derived from HSE06, and from the study of self-trapping (r2SCAN, with the carrier's self-interaction removed), with any spin-orbit correction predicts that pseudobrookite-type Ti2MgO5 has a computed separation of the self-trapped hole level from the CBM (any SOC correction included in the gap) of 2.43 eV. DFT (r2SCAN) predicts that tetragonal HgP2 (P4_32_12, no. 96) has a computed electronic band gap of 1.4 eV. r2SCAN+rVV10 gives orthorhombic Bi2Ca3O (Cmcm, no. 63) an elongation of the crystal's equilibrium form of 1.08, a flatness of the minimum-surface-energy crystal shape of 1.133, a fractional area of the dominant set of symmetry-equivalent faces on the Wulff polyhedron of 26 %, a weighted surface energy γ̄ (Wulff shape) of 0.72 J m⁻², an energy of formation of a 5 nm nanocrystal of -1.543 eV atom⁻¹ and a sphericity of the equilibrium crystal shape of 0.94. hybrid DFT (HSE06) gives rhombohedral Cs6OBr4 (R-3c, no. 167) a computed Eg^dir of 3.14 eV. r2SCAN+rVV10 gives orthorhombic AgYBaSe3 (Cmcm, no. 63) a theoretical density of 5.91 g/cm3, a decomposition energy (negative if stable) of -21 meV atom⁻¹ and a cohesive energy of the solid of 4.78 eV atom⁻¹. DFT-PBEsol predicts that Nb6RuPd (Pm-3) has an average volume per atom of 17 Å³/atom. DFT (r2SCAN) predicts that hexagonal SnPdLa (P6_3/mmc, no. 194) has an incompressibility of 70 GPa. DFT (r2SCAN) predicts that tetragonal AlIn3P4 (P-4m2, no. 115) has an E_form of -0.5 eV atom⁻¹. hybrid DFT (HSE06) predicts that rhombohedral Ga2CaI6 (R3, no. 146) has a computed Eg^dir of 3.44 eV. DD-RSH-CAM with spin-orbit coupling gives AgZn2GaO4 (I-42m) a computed energy by which the lowest direct gap exceeds the band gap with the DD-RSH-CAM functional of 0.30 eV. DFT (r2SCAN) gives monoclinic Zr6GaN3 (P2_1/m, no. 11) a theoretical density of 6.84 g/cm3, a decomposition energy (negative if stable) of 94 meV atom⁻¹, a cohesive energy of the solid of 6.44 eV atom⁻¹ and a total density of states (TDOS) at EF of 0.53 per eV per atom. DFT (r2SCAN) gives the (0001) surface of InSiSe3 (P-31m) a γ_surf of 0.0 J m⁻². RPA, on RPBE's structures predicts that the (11-20) surface of Pt2Ga3 (P-3m1) has a CO adsorption energy E_ads calculated within the random-phase approximation (RPA) of -0.59 eV. r2SCANh gives Ca8ZrTi7Te8O48 (P312) a magnetic moment of 0.0 μ_B/atom. r2SCAN+rVV10 predicts that tetragonal ZnCaF4 (I4_1/a, no. 88) has a computed electronic band gap of 6.0 eV. r2SCANh gives LuAg16B15Se32 (I-4) a theoretical density of 6.08 g/cm3 and a decomposition energy (negative if stable) of 76 meV atom⁻¹. the study of a defect (r2SCAN, against HSE06's band edges, with one trapped carrier's self-interaction removed) predicts that Pd on Al's site in InAl3As4 (P-43m) has an E_form (mid-gap Fermi level, growth conditions favoring the defect) of 1.97 eV. the study of a defect (r2SCAN+rVV10, against HSE06's band edges, with one trapped carrier's self-interaction removed) gives Cu substituting for Zn in rhombohedral ZnCd4Te5 (R3m, no. 160) an E_form (mid-gap Fermi level, growth conditions favoring the defect) of 0.14 eV. DFT (LDA) predicts that trigonal Al2TaHf3C2 (P3m1, no. 156) has an E_form of -0.7 eV atom⁻¹. DFT-PBEsol gives γ-brass Zn8Ag5 an incompressibility of 110 GPa. DD-RSH-CAM gives diopside (MgCaSi2O6) (C2/c, no. 15) a computed electronic band gap of 9.2 eV. r2SCAN+rVV10 predicts that SrCaTbBiO6 (P21) has a theoretical density of 6.87 g/cm3 and a decomposition energy (negative if stable) of 5 meV atom⁻¹. r2SCAN+rVV10 gives a neutral Se vacancy in monoclinic Bi2Ba3Se6 (C2/m, no. 12) (Se-rich) an E_f of 2.4 eV. the study of a defect (r2SCAN, against HSE06's band edges) predicts that Na in an interstitial position in orthorhombic MoCu2O4 (Fddd, no. 70) has an E_form (mid-gap Fermi level, growth conditions favoring the defect) of 1.98 eV and a formation energy of the interstitial with the Fermi level at midgap, referenced to the pure element of -1.02 eV. DFT (r2SCAN) gives the tetragonal Ni2Mn (116) surface (I4_1/amd, no. 141) (remark: on (116), O next to Mn, H to Mn and Ni) an Ea(H2O* dissociation, r2SCAN) of 0.68 eV, a r2SCAN E_act for surface dissociation of H2O (gas-phase initial state) of 0.12 eV and an ETS for H2O dissociation in r2SCAN of 0.117 eV. DFT-PBEsol predicts that Mo3N2 (R-3m) has a computed electronic band gap of 0.0 eV. a search for hops corrected in HSE06 (with a learned potential, which alone relaxed some or all structures) predicts that 3R-FeCuO2 (remark: here with no correction for the supercell's size) has an activation energy for oxygen migration by the vacancy mechanism along the most favourable path, calculated with HSE06 of 0.60 eV. RPBE predicts that the monoclinic PdTe5 (001) surface (P2/m, no. 10) has a DFT-RPBE adsorption energy E_ads of O of 1.833 eV, an OOH adsorption energy (RPBE) of 4.33 eV and a DFT-RPBE adsorption energy of atomic oxygen minus that of OOH of -2.50 eV. hybrid DFT (HSE06) gives orthorhombic Tl3SbO7 (Cmcm, no. 63) a computed Eg^dir of 0.44 eV. DFT (r2SCAN) gives Cs2Zn3S4 (Ibam) an incompressibility of 33 GPa. r2SCAN+rVV10 gives orthorhombic Sc2BaTe4 (Pnma, no. 62) an incompressibility of 48 GPa. DFT (r2SCAN) predicts that rhombohedral Ba3InB3O9 (R-3, no. 148) has an incompressibility of 87 GPa.